Simulation summary

NH adsorbed on TiN(111), with a full layer of NH in the places of the next N, coverage 1.08 per nm², intact | r²SCAN+rVV10 (remark: an idealized termination; a bond of the surface opens) | shortest interfacial N-Ti bond, adsorbate N to substrate Ti 1.71 Å | largest adsorption-induced change in N-H bond length -0.029 Å
gas-phase dissociative electron attachment e⁻ + SiH3(dmae) → SiH2(dmae) + H⁻, dmae: 2-dimethylaminoethoxo | CCSD(T)//ωB97X-D3(BJ) (remark: not checked against measurements) | minimum energy thermochemically required for the reaction at 0 K 3.13 eV
polar orthorhombic (Pca21) HfO$_2$ with Ca on 6.25% of the cation sites and Mo on 6.25% of the cation sites, stress-free, one quasi-random Hf28Ca2Mo2O64 cell | r²SCAN+rVV10 | effective coordination number of O 3.3 | average bond length of O 2.113 Å
gas-phase dissociation (SiMe2OMe)2O → CH3Si(O)(CH3)OSi(CH3)2OCH3 + CH3, parent molecule: 1,3-dimethoxytetramethyldisiloxane | r²SCAN-D4//ωB97X-D3(BJ) (remark: not checked against measurements) | BDE at 0 K 3.62 eV